Computed values

r2SCAN predicts that Ba3SrO4 [Pm-3m] (+3% shear strain between [110] and [001]) has a nearest-neighbor distance averaged over all atoms of 2.731 Å, a shortest bond length from Sr to its first coordination sphere of 2.731 Å and a longest Sr–neighbour distance in the first coordination sphere of 2.731 Å.
PBEsol gives SrMgAg5 [I-4m2, #119] ([001] axis strained uniaxially by +0.75%) a lowest optical phonon frequency at Γ (imaginary shown as negative) of 65.86 cm-1.
optPBE-vdW predicts that ordered Ge0.25Si0.75 [P-4m2, #115] (+0.75% biaxial strain parallel to (001)) has an elastic strain energy of 1.104 meV per atom and an average in-plane stress (tensile positive) of 1.131 GPa.
HSE06 gives Fe2Si [P-3m1, #164] (+1% biaxial strain parallel to (0001)) (remark: doubtful: the cells may be in different spin or electronic states, so their differences needn't come from the stated change) a net magnetic moment μ of 1.7 μB per atom.
PBEsol predicts that ordered Zn0.5Cd0.5Ga2O4 [C2/m, #12] (remark: doubtful) has an average high-frequency dielectric constant of 4.710 and a directionally averaged long-wavelength refractive index of 2.170.
r2SCAN gives antiperovskite La3InO (external pressure of 1.5 GPa) a lowest optical phonon frequency at Γ (imaginary shown as negative) of 90.14 cm-1.
r2SCAN gives Ba2Ag5LaSe5S [Cm, #8] (-0.5% biaxial strain parallel to (010)) an elastic strain energy of 0.344 meV per atom and an average in-plane stress (tensile positive) of -0.426 GPa.
PBEsol predicts that Nb3Mo3Al2 [R32, #155] has a formation enthalpy of -0.2 eV per atom.
LDA predicts that BaRh2In [R-3m] has an electronic DOS in a window of about ±0.2 eV centered on the Fermi energy of 0.756 states/eV per atom and a ⟨vF⟩ of 3.565 10⁵ m/s.
r2SCAN predicts that In2GaAs2Sb [P3m1, #156] ([0001] axis strained uniaxially by -1.6%) has an average transverse strain of 0.394 %.
r2SCAN gives Cu2HgSnTe4 [I-42m, #121] (+0.75% biaxial strain parallel to (001)) an average volume per atom of 30 Å³ per atom.
GFN1-xTB (tight binding) gives ordered In0.2Ga0.4Al0.4As [I-4m2, #119] ([110] axis strained uniaxially by -3%) an elastic strain energy of 3.096 meV per atom and a σ_uniaxial (tensile > 0) of -1.357 GPa.
LDA+SOC predicts that La4AuGa [P4/mmm] has an electronic DOS in a window of about ±0.2 eV centered on the Fermi energy of 1.217 states/eV per atom.
BEEF-vdW predicts that Sc2As [P-62m, #189] has a formation enthalpy of -0.9 eV per atom.
PBEsol predicts that AgCdI3 [C2/m, #12] has a mean interatomic distance between iodine and its 3 nearest neighbouring atoms of 2.895 Å.
r2SCAN gives La2Rh3Ge [R-3m, #166] a unit-cell edge length a of 5.729 Å, a lattice constant c of 12.01 Å, a density ρ of 9.616 g/cc and a nearest-neighbor distance averaged over all atoms of 2.709 Å.
MACE-MPA-0 (machine-learned potential) gives Sn2Ge3C [P3m1] (-1.2% biaxial strain in the (10-10) plane) an elastic strain energy of 2.071 meV per atom and an average in-plane stress (tensile positive) of -1.229 GPa.
r2SCAN+rVV10 predicts that ordered Zr0.5Hf0.5S1.5Te0.5 [P3m1, #156] has a lowest optical phonon frequency at Γ (imaginary shown as negative) of 18.27 cm-1.
PBEsol gives Y3Ru2In [P4/mmm, #123] (-2% biaxial strain parallel to (110)) an electronic DOS in a window of about ±0.2 eV centered on the Fermi energy of 0.529 states/eV per atom, an elastic strain energy of 7.727 meV per atom and an average in-plane stress (tensile positive) of -3.097 GPa.
PBEsol gives Al2WO6 [P-31m, #162] (-2.4% biaxial strain parallel to (0001)) a lowest optical phonon frequency at Γ (imaginary shown as negative) of 264.9 cm-1, an average high-frequency dielectric constant of 5.288, a directionally averaged long-wavelength refractive index of 2.300 and an optical anisotropy Δn (ne − no) of 0.236.
r2SCAN predicts that Zr3Pb [Cmcm] has an average volume per atom of 23 Å³ per atom.
HISS predicts that BaAg3Pb [I4mm, #107] has an electronic DOS in a window of about ±0.2 eV centered on the Fermi energy of 0.373 states/eV per atom.
PBEsol predicts that ordered AgGa0.5Al0.5S2 [I-4, #82] has an average volume per atom of 21 Å³ per atom.
rev-vdW-DF2 predicts that Sc3Ru2Cu [Cmmm, #65] (remark: doubtful: it includes the strain energy of another functional's geometry) has a formation enthalpy of -0.5 eV per atom.